Calculated properties

DFT-LDA gives Si4Ge3C [Cm, monoclinic] (remark: doubtful: it includes the strain energy of another functional's geometry) a ΔE_mix vs. C2/m SiGe and C2/m SiC of 152.3 meV atom⁻¹.